Q: What does DFT-PBEsol give for the (100) facet of In$_3$PAsSb [Imm2, no. 44] (8.7 Å thick)?
A: The CBM depth below vacuum is 4.08 eV.